Calculated properties

Cu2Ag3 [Immm] by SevenNet-l3i5 (machine-learned potential) -> lowest zone-center optical phonon frequency (negative if imaginary) 62.58 1/cm
C2BrNO [P-1], at a pressure of 3 GPa by r²SCAN+D3(BJ) -> lowest zone-center optical phonon frequency (negative if imaginary) 54.27 1/cm
Ba2CN2Br2 [C2/m] by r²SCAN+D4 -> lowest zone-center optical phonon frequency (negative if imaginary) 62.43 1/cm, relative permittivity εr (electronic contribution, averaged over directions) 3.209, direction-averaged n(0) 1.791
Sc2CuAsS2 [I-4m2] by LDA -> lowest zone-center optical phonon frequency (negative if imaginary) 16.20 1/cm
MgCd5SSe5 [R3] by r²SCAN -> lowest zone-center optical phonon frequency (negative if imaginary) 36.83 1/cm
Zn5CdS4Se2 [P3m1] by PET-MAD-S 1.6 (machine-learned potential) -> lowest zone-center optical phonon frequency (negative if imaginary) 31.29 1/cm
GaNiMo [I4mm], cell parameters taken from TaNiGa by HSE -> lowest zone-center optical phonon frequency (negative if imaginary) 140.8 1/cm
Pt2TaSSe5 [P3m1] by HSE06+D3(BJ) -> lowest zone-center optical phonon frequency (negative if imaginary) 30.44 1/cm